compound; system; functional; remark; barrier height ΔE‡ above the adsorbed pre-reaction complex [eV]; barrier height relative to the separated reactants [eV]; ΔE‡_rev (adsorbed products → TS) [eV]; overall activation barrier including desorption (largest uphill energy difference from any state to a later one) [eV]
a-SiO₂ with 2.1 OSiMe3/nm² and 2.1 OH/nm²; etch step (*O)3Si(OH) + HF(g) + HF(g) → (*O)3SiF + HF(g) + H2O(g) (HF replacing OH, with a second HF as the proton's relay), four-coordinate Si site, Si-O = 1.60/1.61/1.62/1.65 Å in the initial state, 1.62 Å bond dissociates, 1.45 nm² periodic cell; HSE06-D3(BJ)//r2SCAN+rVV10 with a CCSD(T) cluster correction; "r2SCAN+rVV10 missed its lab check on barriers; one patch of a glass that a learned potential made; one site of one small amorphous model"; 1.00; 0.06; 0.92; 1.00